With r2SCAN+rVV10, we obtain for MgCd2Te3 (space group Cc) a net magnetic moment of 0.00 μB/atom. Calculations on Mn2GaB2 (space group R-3m) with BEEF-vdW yield a net magnetic moment of 0.00 μB/atom. With r2SCAN+D4, we obtain for RaSiN2 (space group Cmce) a net magnetic moment of 0.00 μB/atom. With r2SCAN+rVV10, we obtain for Ca2IrAs (space group Cmcm) a net magnetic moment of 0.00 μB/atom. With DFT-r2SCAN, we obtain for RbBaSbO4 (space group P2_12_12_1) a net magnetic moment of 0.00 μB/atom. Calculations on Sr8CuIn14PSe16S16 (space group Pm) with HSEsol yield a net magnetic moment of 0.00 μB/atom. Calculations on Ba10CuB5N12 (space group P4_2/mnm) with DFT-r2SCAN yield a net magnetic moment of 0.00 μB/atom. With DFT-r2SCAN, we obtain for LiBa2GaO4 (space group P3_221) a net magnetic moment of 0.00 μB/atom. With r2SCAN+rVV10, we obtain for K3Sc4Te8 (space group C2/m) a net magnetic moment of 0.00 μB/atom. With DFT-r2SCAN, we obtain for SrMnHf2S6 (space group C2/m) a net magnetic moment of 0.00 μB/atom. Calculations on TiMo2P (space group I-42m) with DFT-r2SCAN yield a net magnetic moment of 0.00 μB/atom. With r2SCAN+U, we obtain for CuBe4CoO6 (space group P6_3/mmc) a net magnetic moment of 0.00 μB/atom. Calculations on Sm2Ir2O7 (space group Fd-3m) with DFT-r2SCAN (remark: 4f moments left out; the magnetic order is undecided) yield a net magnetic moment of 0.18 μB/atom. Calculations on germanium disulfide (GeS2) (space group P4_2/nmc) with r2SCAN+rVV10 yield a net magnetic moment of 0.00 μB/atom. With DFT-r2SCAN, we obtain for LaAuO2 (space group R-3m) a net magnetic moment of 0.00 μB/atom. With DFT-r2SCAN, we obtain for Y2ScTiGe2 (space group Cmcm) a net magnetic moment of 0.49 μB/atom. Calculations on K3Y3AgMg3CdAlSe5S7 (space group P1) with r2SCAN+rVV10 yield a net magnetic moment of 0.00 μB/atom. Calculations on CePd4Al8 (space group I4/mmm) with DFT-r2SCAN (remark: the magnetic order is undecided) yield a net magnetic moment of 0.00 μB/atom. Calculations on Ba2Bi2O5 (space group P21/c) with DFT-HSE06 yield a net magnetic moment of 0.00 μB/atom. Calculations on NaSn2Sb2 (space group C2/m) with r2SCAN+rVV10 yield a net magnetic moment of 0.00 μB/atom. With DFT-r2SCAN, we obtain for Ti2PN (space group P6_3/mmc) a net magnetic moment of 0.00 μB/atom. Calculations on Na2Mg2Zr8Cd3N4 (space group P-3m1) with DFT-r2SCAN yield a net magnetic moment of 0.00 μB/atom. Calculations on Zn3Al2Ge3P8 (space group I-43m) with r2SCAN+rVV10 yield a net magnetic moment of 0.00 μB/atom. Calculations on ScAuGe (space group F-43m) with DFT-r2SCAN yield a net magnetic moment of 0.00 μB/atom.